HSE03 run on zirconium monosilicide, (010) film, approx. thickness 8 Å, Sn instead of the outermost Si finished: E_vac − EF = 4.18 eV
DFT-PBE run on tetragonal Fe2CoNi (110) (P4/mmm, tetragonal), film 6.1 angstroms in thickness finished: E_vac − EF = 4.87 eV
DFT-PBEsol run on PdNiGe2 (Pmn21), (100) surface, 7.1 Å film finished: E_vac − EF = 4.46 eV
DFT (LDA) run on NbFeSb (F-43m), (110) surface, 10.5 Å film (remark: doubtful) finished: E_vac − EF = 4.39 eV
DFT-PBEsol run on Li2GaPTe, (110) film, ~10 Å thick, indexed on the ordered crystal's axes, outermost Li replaced by Na finished: E_vac − EF = 2.56 eV
PBE+D3(BJ) run on silicon phosphide, neutral missing P atom (site 2 of 3) in a sheet, calculated in a cell of 36 atoms (remark: doubtful) finished: E_vac − EF = 5.48 eV
DFT-PBEsol run on CaCo2As2, (101) film, about 11 Å thick (on the ordered crystal's own axes), with Sb for the outermost As finished: E_vac − EF = 4.49 eV
DFT-r2SCAN run on Ag2InSn (P21/m), (010) surface, 4.9 Å film finished: E_vac − EF = 4.29 eV